Simulation summary

wurtzite GaN [P63mc], Mn on Ga's site next to a vacancy of Ga, charge +1, spin 2, about C1 symmetry, nucleus: Ga with 4 N at 1.93 to 1.94 Å, 4.53 Å from the atom with the most spin by HSE06 (remark: a state with opposed spins is lower; the ground state is unsure; the isotropic part lacks core polarization) -> isotropic ⁶⁹Ga hyperfine coupling a -25.6 MHz, axial ⁶⁹Ga hyperfine coupling b (A∥ = a + 2b) -0.29 MHz